| Compound | Space group | Method | Result |
|---|---|---|---|
| trigonal LiTi3S6 | P-3m1, No. 164 | r2SCAN+rVV10 | imaginary part of the interband dielectric function at 0.5 eV 2.4; imaginary part of the interband dielectric function at 0.75 eV 2.5; imaginary part of the interband dielectric function at 1 eV 3.0; imaginary part of the interband dielectric function at 1.25 eV 8.8; imaginary part of the interband dielectric function at 1.5 eV 8.8; imaginary part of the interband dielectric function at 2 eV 15 |
| tetragonal BaAg2Ge2 | I4/mmm, No. 139 | r²SCAN | imaginary part of the interband dielectric function at 3 eV 10; imaginary part of the interband dielectric function at 5 eV 7.3 |
| tetragonal TiTaNiPd | P4mm, No. 99 | r²SCAN | imaginary part of the interband dielectric function at 3 eV 17; imaginary part of the interband dielectric function at 5 eV 11 |
| tetragonal HfTi2Ga4 | I4/mmm, No. 139 | r²SCAN | imaginary part of the interband dielectric function at 3 eV 14; imaginary part of the interband dielectric function at 5 eV 13 |
| monoclinic TaS3 | P2_1/m, No. 11 | r2SCAN+rVV10 | imaginary part of the interband dielectric function at 3 eV 3.3; imaginary part of the interband dielectric function at 5 eV 14 |
| orthorhombic Ni3Ge2 | Pmma, No. 51 | r²SCAN | imaginary part of the interband dielectric function at 3 eV 9.9; imaginary part of the interband dielectric function at 5 eV 13 |
| Zr4GaP | P4/mcc | r²SCAN | imaginary part of the interband dielectric function at 3 eV 12; imaginary part of the interband dielectric function at 5 eV 8.8 |
| tetragonal YCoIn4Ga | P4/mmm, No. 123 | r²SCAN | imaginary part of the interband dielectric function at 0.5 eV 41; imaginary part of the interband dielectric function at 0.75 eV 37; imaginary part of the interband dielectric function at 1 eV 31; imaginary part of the interband dielectric function at 1.25 eV 32; imaginary part of the interband dielectric function at 1.5 eV 27; imaginary part of the interband dielectric function at 2 eV 37 |
| hexagonal PtAu15 | P-6m2, No. 187 | r²SCAN | imaginary part of the interband dielectric function at 0.5 eV 44; imaginary part of the interband dielectric function at 0.75 eV 16; imaginary part of the interband dielectric function at 1 eV 10; imaginary part of the interband dielectric function at 1.25 eV 8.9; imaginary part of the interband dielectric function at 1.5 eV 9.1; imaginary part of the interband dielectric function at 2 eV 7.2 |
| trigonal Sc3Ni4Sn2 | P-3m1, No. 164 | r²SCAN | imaginary part of the interband dielectric function at 3 eV 15; imaginary part of the interband dielectric function at 5 eV 10 |
| orthorhombic La3Al3Ge2 | Cmcm, No. 63 | r²SCAN | imaginary part of the interband dielectric function at 3 eV 15; imaginary part of the interband dielectric function at 5 eV 8.1 |
| orthorhombic Ti3Ga2Al3 | Pmmm, No. 47 | r²SCAN | imaginary part of the interband dielectric function at 0.5 eV 48; imaginary part of the interband dielectric function at 0.75 eV 38; imaginary part of the interband dielectric function at 1 eV 27; imaginary part of the interband dielectric function at 1.25 eV 26; imaginary part of the interband dielectric function at 1.5 eV 23; imaginary part of the interband dielectric function at 2 eV 21 |
| hexagonal La3Rh2In4 | P-6, No. 174 | r²SCAN | imaginary part of the interband dielectric function at 3 eV 14; imaginary part of the interband dielectric function at 5 eV 6.5 |
| LaAu4Zn9 | I4/mcm | r²SCAN | imaginary part of the interband dielectric function at 0.5 eV 119; imaginary part of the interband dielectric function at 0.75 eV 62; imaginary part of the interband dielectric function at 1 eV 37; imaginary part of the interband dielectric function at 1.25 eV 34; imaginary part of the interband dielectric function at 1.5 eV 31; imaginary part of the interband dielectric function at 2 eV 23 |
| monoclinic BaRhPdBi2 | P2_1/m, No. 11 | r2SCAN+rVV10 | imaginary part of the interband dielectric function at 0.5 eV 51; imaginary part of the interband dielectric function at 0.75 eV 40; imaginary part of the interband dielectric function at 1 eV 31; imaginary part of the interband dielectric function at 1.25 eV 23; imaginary part of the interband dielectric function at 1.5 eV 15; imaginary part of the interband dielectric function at 2 eV 7.9 |
| Mg4ZnGa | R-3m | r²SCAN | imaginary part of the interband dielectric function at 0.5 eV 73; imaginary part of the interband dielectric function at 0.75 eV 54; imaginary part of the interband dielectric function at 1 eV 24; imaginary part of the interband dielectric function at 1.25 eV 11; imaginary part of the interband dielectric function at 1.5 eV 5.3; imaginary part of the interband dielectric function at 2 eV 3.8 |
| YPtGa6 | P4/mmm | r²SCAN | imaginary part of the interband dielectric function at 0.5 eV 76; imaginary part of the interband dielectric function at 0.75 eV 44; imaginary part of the interband dielectric function at 1 eV 36; imaginary part of the interband dielectric function at 1.25 eV 35; imaginary part of the interband dielectric function at 1.5 eV 32; imaginary part of the interband dielectric function at 2 eV 26 |
| monoclinic Ag2Au3In2 | C2/m, No. 12 | r²SCAN | imaginary part of the interband dielectric function at 0.5 eV 91; imaginary part of the interband dielectric function at 0.75 eV 56; imaginary part of the interband dielectric function at 1 eV 54; imaginary part of the interband dielectric function at 1.25 eV 41; imaginary part of the interband dielectric function at 1.5 eV 29; imaginary part of the interband dielectric function at 2 eV 15 |
| tetragonal ordered Mg0.75Zn0.25Zr3 | P4/mmm, No. 123 | r²SCAN | imaginary part of the interband dielectric function at 0.5 eV 78; imaginary part of the interband dielectric function at 0.75 eV 64; imaginary part of the interband dielectric function at 1 eV 55; imaginary part of the interband dielectric function at 1.25 eV 40; imaginary part of the interband dielectric function at 1.5 eV 30; imaginary part of the interband dielectric function at 2 eV 20 |
| hexagonal Nb3CuAl3Si2 | P-62m, No. 189 | r²SCAN | imaginary part of the interband dielectric function at 3 eV 21; imaginary part of the interband dielectric function at 5 eV 13 |
| rhombohedral SrCa2Zn2Si2 | R-3m, No. 166 | r2SCAN+rVV10 | imaginary part of the interband dielectric function at 0.5 eV 33; imaginary part of the interband dielectric function at 0.75 eV 25; imaginary part of the interband dielectric function at 1 eV 10; imaginary part of the interband dielectric function at 1.25 eV 12; imaginary part of the interband dielectric function at 1.5 eV 16; imaginary part of the interband dielectric function at 2 eV 13 |
| monoclinic Pt2Te | C2/m, No. 12 | r²SCAN | imaginary part of the interband dielectric function at 3 eV 15; imaginary part of the interband dielectric function at 5 eV 7.8 |
| Ag3Au2In2 | C2/m | r²SCAN | imaginary part of the interband dielectric function at 3 eV 5.2; imaginary part of the interband dielectric function at 5 eV 3.5 |
| tetragonal NiRhAl2 | P4/mmm, No. 123 | r²SCAN | imaginary part of the interband dielectric function at 3 eV 9.6; imaginary part of the interband dielectric function at 5 eV 5.6 |